## Na2LiTaNb2O6 (space group P3m1, No. 156), (10-10) surface plane
r²SCAN results
remark: may be polar
surface energy: 1.71 J/m2

## Ag2Mg5Cd3I18 (space group C2), (11-1) surface
r²SCAN+rVV10 results
surface energy: 0.19 J/m2

## Ba2Y2O5 (space group C2/m), (001) surface
r²SCAN results
surface energy: 0.67 J/m2

## Te4S (space group C2, No. 5), (11-2) surface plane
r²SCAN+rVV10 results
surface energy: 0.21 J/m2